Calculated properties

α-quartz SiO2(0001) with 9.7 F per nm², after replacing 2.8 O per nm² by 2 F each, A = 1.44 nm² per surface cell | r2SCAN+rVV10 (remark: from a provisional projection) | average ICOHP of the F-Si bonds for added F coordinated to 1 Si: -9.18 eV | mean F-Si bond order (ICOBI) for added F bonded to 1 Si: 0.68